DFT results

Task: estimate the PBEsol result for orthorhombic ordered WGe₀.₅Si₁.₅(010) in Amm2, No. 38 (9.1 Å thick).
Answer: mean distance to the nearest neighbour 2.533 Å, distance between the film's outermost nuclei 7.357 Å and shortest distance between two atoms 2.492 Å

Q: What does PBEsol give for the (112̄0) face of rhombohedral zinc platinum arsenide (ZnPtAs₂) in R3m, No. 160 (8.0 Å thick)?
A: The mean distance to the nearest neighbour is 2.491 Å, the distance between the film's outermost nuclei is 5.494 Å and the shortest distance between two atoms is 2.478 Å.

Task: estimate the PBE result for orthorhombic SnSi₂CGe₂(100) in Imm2, No. 44 (5.8 Å thick).
Answer: mean distance to the nearest neighbour 2.112 Å, distance between the film's outermost nuclei 4.641 Å and shortest distance between two atoms 1.785 Å

Task: estimate the PBEsol result for the (100) face of tetragonal iridium palladium nickel germanide (IrPd₂NiGe₂) in P4/nmm, No. 129 (7.4 Å thick).
Answer: mean distance to the nearest neighbour 2.418 Å, distance between the film's outermost nuclei 5.901 Å and shortest distance between two atoms 2.318 Å

Q: What does rev-vdW-DF2 give for a free-standing 2D crystal of tetragonal magnesium lead oxide (MgPbO₂) in P4mm, No. 99 (N = 2 layers)?
A: The mean distance to the nearest neighbour is 2.145 Å, the height between the outermost atoms is 24.32 Å and the mean spacing of the layers is 13.56 Å.

Task: estimate the PBE result for the (110) surface of ZrMoSi in Fmmm (4.4 Å film).
Answer: mean distance to the nearest neighbour 2.559 Å, distance between the film's outermost nuclei 3.129 Å and shortest distance between two atoms 2.347 Å

Q: What does PBE give for B2 iron rhodium(110) (4.3 Å thick)?
A: The mean distance to the nearest neighbour is 2.522 Å, the distance between the film's outermost nuclei is 2.138 Å and the shortest distance between two atoms is 2.522 Å.

Q: What does PBE give for fergusonite yttrium orthoniobate(110) (9.6 Å thick)?
A: The mean distance to the nearest neighbour is 1.942 Å, the distance between the film's outermost nuclei is 8.718 Å and the shortest distance between two atoms is 1.841 Å.